First-principles data

Formula	Case	Method	Remark	DOS near E_F (about ±0.2 eV) [states/eV per atom]	Maximum local spin moment [μ_B]
VS2	sheet	PBEsol	doubtful	0.735	0.140